DFT results

Within DFT-PBEsol, the (001) facet of Ta₂NbC₃ in No. 71 (19.0 Å film) is found to have a DOS within ~0.2 eV of E_F of 0.369 states/eV per atom.
Within r2SCAN+rVV10, NbWS₂Te₂ in No. 8 is found to have a DOS within ~0.2 eV of E_F of 0.611 states/eV per atom.
Within DFT-PBEsol, the (100) surface of LaAgCoGe2 in I-4m2 (6.3 Å film) is found to have a DOS within ~0.2 eV of E_F of 0.781 states/eV per atom, a DOS spin polarization near E_F of -2.75 % and a largest local spin magnetic moment μ_spin of 0.307 Bohr magnetons.
The (001) facet of AgAl in No. 141 (8.4 Å film) was studied in DFT (r2SCAN) (remark: doubtful), where its DOS within ~0.2 eV of E_F equals 0.413 states/eV per atom.
Within revPBE, the (100) facet of Co₃Cu in No. 139 (7.0 Å film) is found to have a DOS within ~0.2 eV of E_F of 1.122 states/eV per atom, a DOS spin polarization near E_F of -79.41 % and a largest local spin magnetic moment μ_spin of 1.780 Bohr magnetons.
NbReSi in No. 189 was studied in DFT (r2SCAN), where its DOS within ~0.2 eV of E_F equals 0.647 states/eV per atom.
The (110) facet of IrPtCoAl₃ in No. 99 (6.1 Å film) was studied in DFT-PBE, where its DOS within ~0.2 eV of E_F equals 0.735 states/eV per atom.
6R-TaS2 in R3m was studied in r2SCAN+D3(BJ)-ATM+SOC, where its DOS within ~0.2 eV of E_F equals 0.514 states/eV per atom.